Calculations on the reaction BH2* + H* → BH* + H2(g) (elimination from an adsorbed fragment; the group's H leaves with the other site's H) at the two atoms of one dimer (Ge-BH2 and Ge-H) on 2×1-reconstructed Si(001), otherwise H-terminated (2.36 nm² surface cell) with r²SCAN+rVV10 (remark: not checked against measurements; other bonds change too; the initial surface has a lower form; the surface rearranged as it relaxed) yield an energy of reaction to the separated products of 1.30 eV and a ΔE_rxn (adsorbed products, before desorption) of 1.28 eV.

With a mean-field microkinetic model on r²SCAN+rVV10//rev-vdW-DF2 (worse than guessing on published processes), we obtain for thermal ALD cycle Ru(EtCp)2/purge/N2O/purge for Ru growth on Ru(0001) (doses: 10 Pa for 2 s then 100 Pa for 10 s, with 5 s purges) (remark: this model missed its lab check; the model has no sink for the precursor's carbon, so any that stays limits growth; no sign that the precursor is stable) an upper temperature limit of the ALD window (scanned from 50 to 400 °C) of 400 °C.

With scalar-relativistic MP2, we obtain for an isolated pair of neutral Ca and Kr atoms (lowest electronic state found, head-on collision, by centre-of-mass energy) (remark: not checked against measurements; less sure, as one determinant describes the pair poorly) an internuclear separation at closest approach for E = 100 eV of 1.091 angstrom.

Calculations on an O atom (bonded to 1 Ga and 2 Zn; to 1 Ga and 3 Zn without the defect; 3.29 Å from the defect) at interstitial H (charge -1; as H on metal; nearest metals In at 1.8 Å, Ga at 2.4 Å, Zn at 2.6 Å, Zn at 2.7 Å and Ga at 3.3 Å) in amorphous 1:1:4 indium-gallium-zinc oxide with LAK on r²SCAN geometries (remark: such values missed their lab check; a learned potential made the glass; usually not the lowest form at this charge) yield a NQCC C_Q for ¹⁷O of 2.75 MHz.